Simulation summary

[r2SCAN+rVV10] Pd2RhIn3 (P-3m1): density of states within about 0.2 eV of the Fermi energy = 0.437 states/eV per atom
[PBEsol] Au3InSb2 (I4/mmm), +3.6% shear strain between [100] and [001]: density of states within about 0.2 eV of the Fermi energy = 0.427 states/eV per atom, E_strain = 0.375 meV per atom, stress in shear = 0.171 GPa
[OFR2] RuNi2Cu (P-6m2), -0.75% uniaxial strain along [1-100]: density of states within about 0.2 eV of the Fermi energy = 1.076 states/eV per atom, ⟨v_F⟩ = 3.205 10⁵ m/s
[rVV10] primitive-mixed CuAu Cu2ZnSnS4: density of states within about 0.2 eV of the Fermi energy = 0.118 states/eV per atom
[rVV10] W4VC5 (P-6m2): density of states within about 0.2 eV of the Fermi energy = 0.329 states/eV per atom
[SCAN] MgNi3Ag2 (P-3m1): density of states within about 0.2 eV of the Fermi energy = 0.597 states/eV per atom
[HSE06] YZnNiPb2 (I-4m2): density of states within about 0.2 eV of the Fermi energy = 0.212 states/eV per atom
[r2SCAN] LiAgRuH6 (P-6m2), on the lattice of LiInRuH6: density of states within about 0.2 eV of the Fermi energy = 0.291 states/eV per atom